First-principles data

Q: What does optB86b-vdW give for ZrTaC$_{2}$ (P4/mmm)?
A: The volume is 11.9 Å³ per atom.